[r²SCAN] additional N atom in a-Ta50C25N25, energetically preferred site at half saturation, equilibrated with an ideal N2 gas reservoir, averaged over cells (remark: not checked against measurements; a most stable site has a host atom moved to another place, and a lower one may have been missed; a cell of the glass isn't fully settled; a learned potential made the glass): log10 of the gas pressure in bar (25 °C) = -56.1, log10 of the gas pressure in bar (100 °C) = -42.9, log10 of the gas pressure in bar (400 °C) = -19.8
[r²SCAN] an extra F atom in amorphous W64B20N16, mean over cells, most stable site half filled in equilibrium with ideal F2 gas (remark: not checked against measurements; a most stable site has a host atom moved to another place, and a lower one may have been missed; a site's energy may be too low, if the glass itself settled; a cell of the glass isn't fully settled; a learned potential made the glass): log10 of the gas pressure in bar (25 °C) = -78.6, log10 of the gas pressure in bar (100 °C) = -61.1, log10 of the gas pressure in bar (400 °C) = -30.3
[RPBE on rescaled r2SCAN geometries] an extra N atom in amorphous W64B20N16, mean over cells, most stable site half filled in equilibrium with ideal N2 gas (remark: not checked against measurements; a site's energy may be too low, if the glass itself settled; a most stable site has a host atom moved to another place, and a lower one may have been missed; a cell of the glass isn't fully settled; a learned potential made the glass): log10 of the gas pressure in bar (25 °C) = -14.5, log10 of the gas pressure in bar (100 °C) = -9.8, log10 of the gas pressure in bar (400 °C) = -1.4
[RPBE on rescaled r2SCAN geometries] an extra F atom in amorphous Ti47N33O20, mean over cells, most stable site half filled in equilibrium with ideal F2 gas (remark: not checked against measurements; a site's energy may be too low, if the glass itself settled; a most stable site has a host atom moved to another place, and a lower one may have been missed; the glass itself settled at a site, which makes this unsure; a cell of the glass isn't fully settled; a learned potential made the glass): log10 of the gas pressure in bar (25 °C) = -138.0, log10 of the gas pressure in bar (100 °C) = -108.5, log10 of the gas pressure in bar (400 °C) = -56.5